DFT results

At the PET-OMat-S (machine-learned potential) level, NbAl5 in P6322 shows a C44 of 94.76 GPa, a Poisson's ratio νH in the Hill approximation of 0.201, a polycrystalline P-wave velocity of 7.357 km/s, a polycrystalline shear wave velocity of 4.500 km/s and a ΘD (elastic) of 583.4 K.

At the DFT-PBE level, Pt2Ni2GeSi3 in Pm (+1.6% biaxial strain in the (100) plane, other dimensions held) shows a ⟨dNN⟩ of 2.391 Å, a shortest Ni–neighbor distance in the first coordination shell of 2.337 Å and a maximum first-shell bond length around nickel of 3.072 Å.

According to DFT-PBE, PbTi2ZrO6 in I-42m has a computed bandgap of 0.00 eV.

According to DFT-PBEsol, 2H-CuInO2 in P63/mmc (+3% uniaxial strain along [0001], other dimensions held) (remark: doubtful) has an E(ε) − E(0) of 11.88 meV atom⁻¹.

At the DFT-r2SCAN level, HfCo3P2 in P6/mmm (remark: doubtful) shows a ΔHf of -0.61 eV atom⁻¹.

According to DFT-PBE, gamma-WO3 (+3% biaxial strain parallel to (001)) (remark: doubtful) has an electron band mass of 0.38 m₀. Measurements on unstrained WO3 (P21/c) find an electron mass of 0.9 m_e (298 K, approximate value).

At the MACE-MPA-0 (machine-learned potential) level, Pt2Al3 in P-3m1 (-1.6% biaxial strain parallel to (0001)) shows an E(ε) − E(0) of 6.518 meV atom⁻¹ and a direction-averaged in-plane stress σip (positive for tension) of -4.064 GPa.

According to PET-MAD-S 1.6 (machine-learned potential), Pb4Sn3S5Se2 in R3m (-3% biaxial strain parallel to (0001)) has a V/N of 26.0 Å^3/atom.

At the revPBE level, ZrAu2 in I4/mmm (lattice parameters set to TiAu2 values) shows a density of states within about 0.2 eV of the Fermi energy of 0.461 states/eV per atom and a Fermi-surface average of vF of 2.459 10⁵ m/s.

According to DFT-PBE, V2W3N5 in P-6m2 (under uniaxial strain of -1.2% in the [0001] direction) has a V/N of 9.7 Å^3/atom.

At the r²SCAN+D3(BJ) level, HgI in F-43m shows a ρ of 5.905 g cm⁻³, a ⟨dNN⟩ of 3.104 Å, a unit-cell parameter a of 7.169 Å and a shortest distance between mercury and a neighbouring atom of 3.104 Å. Measurements on HgI (tetragonal, I4/mmm) find a density of 7.7 g/cm³ (298 K).

At the DFT-PBE level, TaSbO5 in I4mm (remark: doubtful) shows a harmonic mean of the directional hole effective masses of 1.553 m₀.

According to DFT-r2SCAN, ScB2 in P6/mmm (lattice parameters set to YB2 values) (remark: without LO-TO splitting) has a top zone-centre optical mode of 554 1/cm.

According to rev-vdW-DF2, Pt7PdGeSi7 in Pm (under uniaxial strain of +0.75% in the [001] direction) has a density of states within about 0.4 eV of the Fermi energy of 0.279 states/eV per atom.

At the DFT-PBEsol level, Al4N3P in P-43m shows a lowest ω_opt(Γ) (< 0 if imaginary) of 236.6 1/cm.

According to DFT-PBE, BaTa3O6 in R3m has a density of states within about 0.2 eV of the Fermi energy of 0.322 states/eV per atom.

At the CHGNet 0.3.0 (machine-learned potential) level, a sheet of ordered MoSe0.5S1.5 (-1.6% equibiaxial in-plane strain) shows an E(ε) − E(0) of 8.490 meV atom⁻¹ and a mean normal membrane stress (tension positive) of -2.744 N/m.

At the DFT-PBE level, Co2Pt3PdNi2 in Pmm2 (-3% biaxial strain parallel to (100)) shows a maximum first-shell bond length around palladium of 2.737 Å and a lattice strain Δd/d0 of the (100) planes of 3.628 %.

At the DFT-PBE level, Si2CO6 in C222 shows a unit-cell parameter a of 4.918 Å, a unit-cell edge length b of 8.161 Å, a c-axis length of 5.276 Å, a ρ of 2.575 g cm⁻³ and a ⟨dNN⟩ of 1.486 Å.

At the PET-OMat-S (machine-learned potential) level, MnFe2PdB2 in Cmm2 (+3% equibiaxial strain in (100), other strain components zero) shows an E(ε) − E(0) of 23.37 meV atom⁻¹ and a direction-averaged in-plane stress σip (positive for tension) of 12.15 GPa.

According to DFT-PBE, Sn3GeSi2N8 in Pm (-2.25% biaxial strain parallel to (001)) has a unit-cell parameter a of 8.146 Å, a unit-cell edge length b of 3.135 Å, a c-axis length of 8.422 Å, a ρ of 5.201 g cm⁻³, a ⟨dNN⟩ of 1.845 Å and a shortest Sn–neighbor distance in the first coordination shell of 1.978 Å.

According to DFT-PBE, Nb4Co2C in Fd-3m has a magnetic moment of 0.28 μB/atom.

According to DFT-PBE, Hf2Zr5N7 in C2/m (+1.2% biaxial strain parallel to (010)) has a V/N of 12.3 Å^3/atom.

According to DFT-PBEsol, Cs4Au6S5 in P31m (+1.5% biaxial strain parallel to (0001)) has a harmonic mean of the directional hole effective masses of 2.509 m₀, an E(ε) − E(0) of 0.781 meV atom⁻¹ and a direction-averaged in-plane stress σip (positive for tension) of 0.267 GPa.

At the WC level, MnCo2Ni in P4mm shows a density of states within about 0.2 eV of the Fermi energy of 1.480 states/eV per atom, a Fermi-surface average of vF of 2.012 10⁵ m/s, a spin polarization around the Fermi energy of 5.65 % and a largest atomic spin magnetic moment of 1.686 μ_B.

At the PBE+SOC level, a sheet of MoO3 (+0.75% equibiaxial in-plane strain) shows a harmonic mean of the directional hole effective masses of 1.193 m₀.

According to DFT (LDA), Pd3Au in Pm-3m (lattice parameters set to Cu3Au values) (remark: doubtful) has a density of states within about 0.2 eV of the Fermi energy of 1.027 states/eV per atom.

At the DFT-PBEsol level, VSe in P63/mmc shows a density of states within about 0.2 eV of the Fermi energy of 0.981 states/eV per atom, a Fermi-surface average of vF of 2.493 10⁵ m/s, a spin polarization around the Fermi energy of 44.92 %, a largest atomic spin magnetic moment of 1.762 μ_B and a total energy with respect to the NaCl-type structure of -204.6 meV atom⁻¹.

At the DFT-PBE level, VNbN2 in P3m1 (under 6 GPa pressure) shows a unit-cell parameter a of 3.070 Å, a c-axis length of 5.713 Å, a ρ of 6.119 g cm⁻³, a ⟨dNN⟩ of 1.893 Å, a shortest Nb–neighbor distance in the first coordination shell of 2.006 Å and a maximum first-shell bond length around niobium of 2.107 Å.

According to DFT-PBEsol, Ag5CuSn2 in Pmm2 (under uniaxial strain of +0.75% in the [100] direction) has a density of states within about 0.2 eV of the Fermi energy of 0.264 states/eV per atom, an E(ε) − E(0) of 0.271 meV atom⁻¹ and a uniaxial stress (tension positive) of 0.782 GPa.

At the RPBE level, ordered Ge0.25Si0.75 in Cm (uniaxial ε_[001] = +2%, ε⊥ = 0) shows a computed minimum direct energy gap of 0.494 eV.

At the DFT-PBEsol level, Co2PtNi in C2/m shows a density of states within about 0.2 eV of the Fermi energy of 1.060 states/eV per atom, a Fermi-surface average of vF of 2.957 10⁵ m/s, a spin polarization around the Fermi energy of -67.41 % and a largest atomic spin magnetic moment of 1.747 μ_B.